Calculated properties

Task: estimate the r²SCAN result for a Ga vacancy with added 2 H near the interface of amorphous Al2O3 on amorphous InGaZnO4 (2.2 Å into the amorphous InGaZnO4 from interface 1) (remark: one site in one model; an unsure charge correction; the passivant doesn't stay bonded at the defect; includes a wider rearrangement of the stack; not checked against measurements).
Answer: binding energy (positive if bound) relative to 2 separate atoms of interstitial H 4.7 Å into the amorphous InGaZnO<sub>4</sub>, Fermi level at mid-gap of amorphous InGaZnO<sub>4</sub> 0.60 eV and binding energy of 2 H atoms relative to separate interstitials 4.7 Å into amorphous InGaZnO<sub>4</sub> (positive if bound), Fermi level at the amorphous InGaZnO<sub>4</sub> conduction-band edge 1.05 eV